DFT results

Formula  Symmetry  System  Functional  Remark  Result
Rh-Al compound RhAl  Pm3̄m, #221  K diffusion by exchange with a vacancy, on the Rh sublattice, in a pair with one Rh vacancy  r2SCAN  -  Q_B(K, TS) from Bader charge analysis 0.43 e; transition-state potassium magnetic moment 0 Bohr magnetons; relaxation volume ΔV_rel at the transition state 17.6 Å3; d_min(K-Al) at the TS 2.67 Å; d_min(K-Rh) at the TS 3.02 Å
K at an Ta site in a-Ta₅₀N₃₂O₁₈  -  sample mean, one value per site  r2SCAN  a learned potential made the glass  electrons lost by K according to Bader charge analysis 0.62 e; QTAIM atomic volume of K 12.8 Å3; K magmom 0 Bohr magnetons; NN distance around K 2.36 Å
Mo₃Si (molybdenum silicide)  Pm3̄n, #223  K diffusion by exchange with a vacancy, on the Mo sublattice, in a pair with one Mo vacancy  r2SCAN  -  Q_B(K, TS) from Bader charge analysis 0.45 e; transition-state potassium magnetic moment 0 Bohr magnetons; relaxation volume ΔV_rel at the transition state 7.7 Å3; d_min(K-Mo) at the TS 2.41 Å; d_min(K-Si) at the TS 2.77 Å
K atom inserted into amorphous SnO₂  -  total cell charge +1, mean over cells of the lowest-energy site  r2SCAN  a learned potential made the glass  electrons lost by K according to Bader charge analysis 0.82 e; total magnetic moment 0.0 Bohr magnetons